Computed values

When InMg24Ca7O32 (Fmmm, No. 69) is calculated with r2SCAN0, the formation energy is -2.9 eV per atom. We ran DFT-r2SCAN on CrB-type NbB (Cmcm) and found that its formation energy is -0.9 eV per atom. We ran DFT-r2SCAN on hcp Hf (P6_3/mmc, No. 194) (NM calculation) and found that its formation energy is 0.0 eV per atom. When CdAg2SiO4 (P1, No. 1) (NM calculation) is calculated with DFT-r2SCAN, the formation energy is -1.5 eV per atom. When Au8Ta (I4/mmm, No. 139) is calculated with DFT-r2SCAN, the formation energy is 0.0 eV per atom. We ran DFT-r2SCAN on Ta2AgTe4 (C2/m, No. 12) and found that its formation energy is -0.3 eV per atom. We ran DFT-r2SCAN on HfPt4Zn3 (I4/mmm) and found that its formation energy is -0.7 eV per atom. We ran revTPSS on AlZr4C3 (P6_3/mmc, No. 194) and found that its formation energy is -0.9 eV per atom. In the lab, Fe2CaO4 (Pnma) shows a formation enthalpy of -363.37 kcal/mol (298 K). We ran r2SCAN+U on cubic spinel Fe2CaO4 and found that its formation energy is -2.1 eV per atom. When Bi4Zn2Sr3 (C2/m, No. 12) is calculated with r2SCAN+rVV10, the formation energy is -0.7 eV per atom. We ran DFT-r2SCAN on B2 InRh and found that its formation energy is -0.5 eV per atom. In the lab, Sn2Au (Pbca) shows a formation enthalpy of -42.5 kJ/mol (ε, orthorhombic). We ran DFT-r2SCAN on Sn2Au (Pbca, No. 61) and found that its formation energy is -0.1 eV per atom. When Rh8Dy3Sb4 (Fm-3m, No. 225) is calculated with DFT-r2SCAN, the formation energy is -0.8 eV per atom. We ran DFT-r2SCAN on Au3Ca5 (I4/mcm, No. 140) and found that its formation energy is -0.7 eV per atom. We ran DFT-r2SCAN on Ir2CaP2 (P3_221, No. 154) and found that its formation energy is -1.0 eV per atom. When InPt2Sr2 (C2/c, No. 15) is calculated with r2SCAN+rVV10, the formation energy is -0.9 eV per atom.